* gas-phase dissociative electron attachment e⁻ + nHexNH2 → CH3CH2CH2CH2CH2⁻ + CH2NH2, parent molecule: hexylamine: ωB97M-V//ωB97X-D3(BJ) (remark: not checked against measurements) thermochemical threshold E_th(0 K) 3.46 eV
* H-covered GaN(0001), reaction InCH3(g) + H* → InH(CH3)* (insertion in a surface bond) at a surface Ga atom, H on three top atoms in four, 1.05 nm² cell: RPBE//r²SCAN+rVV10 (remark: not checked against measurements) E_a from the adsorbed state 1.55 eV, E_TS relative to separated reactants 0.16 eV
* Ni_Al in IrAl(110) (Al/Ir-terminated, site depth 4.4 Å): r²SCAN+rVV10 on rescaled rev-vdW-DF2 geometries (remark: the same calculation in rev-vdW-DF2 missed its lab check on pure metals) substitutional incorporation energy of Ni from its ferromagnetic elemental solid, with the displaced Al placed in solid Al 2.55 eV
* ZrO2 with the monoclinic P21/c structure, Nd acceptors on 6.25% of the cation sublattice, O-site vacancies (1.56%) providing charge compensation, fully relaxed Zr30Nd2O63 supercell, one special quasi-random structure: HSE06 hybrid DFT mean static k value at fixed strain 19.8, minimum principal value of the static relative permittivity tensor at fixed strain 16.8, intermediate principal static dielectric constant at constant strain 20.5, greatest principal value of the static relative permittivity tensor at zero strain change 21.9
* β-trisilicon tetranitride, As-on-N substitution, charge -1, spin 1/2, on the N site with 3 Si at a mean 1.74 Å, about C1 symmetry, nucleus: N with 3 Si at 1.71 to 1.76 Å, 1.76 Å from the atom with the most spin: DD-PBE0 on HSE06 geometries (remark: this charge is never the stable one; the sign means little, as η is near 1) ¹⁴N quadrupole coupling constant e²qQ/h 1.38 MHz
* Al5Mo intermetallic [No. 167], antisite Al on the Mo sublattice: r2SCAN meta-GGA defect relaxation volume (192-site supercell) 5.6 Å3
* NiTe (nickel monotelluride) [No. 166], geometry optimized at the r²SCAN level: LAK + Boltzmann transport with a constant mean free path (remark: the same calculation in r2SCAN missed its lab check; without dispersion, so weakly bound layers or chains may lie too far apart) Hall carrier density at 295 K from the absolute value of the average Hall coefficient 3.10 ×10²² cm⁻³, Hall mobility at 295 K divided by the mean free path in nm 1.72 cm²/(V s)
* a-HfO2 with a surface OH coverage of 6.7 per nm², reaction OH* + nPrCOOH → C4H7O2* + H2O (nPrCOOH = butanoic acid), supercell area of 1.19 nm²: HSE06-D3(BJ)//r²SCAN+rVV10 (remark: not checked against measurements; one patch of a glass that a learned potential made; other bonds change too) reaction energy to the adsorbed products, relative to the separated reactants -1.62 eV, ΔE_rxn (separated reactants → separated products) -0.45 eV, gaseous product desorption energy 1.17 eV
* one Cl atom replacing one O atom in amorphous Ga-Zn oxide (Ga:Zn atomic ratio 2:1), on a threefold-coordinated O site with Ga neighbors at 1.84, 1.86 and 1.87 Å in the pristine host: HISS (remark: a learned potential made the glass; not checked against measurements; one site in one model; the ion has left its site, so it's more like an interstitial near a neutral vacancy) (+/-) thermodynamic transition level below the conduction band edge 0.88 eV
* unpassivated Rh(111) surface, reaction MoO2Cl* → MoO2* + Cl* (further dissociation; following MoO2Cl2 → MoO2Cl* + Cl*; the grafted Mo is bonded to three Rh of the surface), surface supercell of 0.99 nm²: r²SCAN+rVV10 (remark: r2SCAN+rVV10's magnetism here may be an artefact) d(Mo–Cl) at the TS (bond cleaved) 2.93 Å, lower limit of the transition-state imaginary frequency 110 cm⁻¹
* N dangling bond (back-bonded to two Ga and one Al) near the Al2O3/Al0.25Ga0.75N(0001) interface, 1.1 Å into the Al0.25Ga0.75N from interface 2, the N face, (000-1), of Al0.25Ga0.75N against Al2O3, total charge 0, reaction: N• + H2 → N-H + H: r²SCAN+rVV10 (remark: one path at one site in one model; the start was held apart, and is no minimum; not checked against measurements) ΔE_IS vs. DB⁰ + H2(g) 0.67 eV
* amorphous 3:1:1 indium-gallium-zinc oxide, O atom (bonded to 2 In and 1 Ga; 3.83 Å from the defect) at interstitial H (charge -1; as a hydroxyl; nearest metals Ga at 2.5 Å, In at 2.7 Å, In at 3.0 Å, In at 3.0 Å and In at 3.3 Å): HSE06 on r²SCAN geometries (remark: such values missed their lab check; a learned potential made the glass; it may ionize in a larger cell; metals trap two of the electrons, and in HSE06 such forms are almost never as stable as charge +1; includes a lasting rearrangement of the glass) nuclear quadrupole coupling constant C_Q of ¹⁷O 3.62 MHz